Crystal, System, Method, E_ads(S) from the RPA [eV]
shandite-type Rh3Pb2S2(0001) slab, sites: 1, "RPA, on RPBE's structures", -0.95